{"compound": "In4PAs3 on InAs at +0.5% strain, cation first", "method": "PBEsol", "strain magnitude in the barrier [%]": 1.37}
{"compound": "GaInPSb grown cation layer first on InAs strained by −0.8%, with P–Ga pairs incorporated", "method": "PBEsol", "strain magnitude in the barrier [%]": 0.861}
{"compound": "anion-first junction between AlGaAs2 and underlying GaAs held at −1.3% strain", "method": "PBEsol", "strain magnitude in the barrier [%]": 1.43}
{"compound": "AlGaAsSb with its cation plane in contact with −1% strained germanium", "method": "PBEsol", "strain magnitude in the barrier [%]": 4.80}
{"compound": "GaInAsSb-on-InAs stack (InAs strain +0.25%, cation-first sequence)", "method": "PBEsol", "strain magnitude in the barrier [%]": 0.127}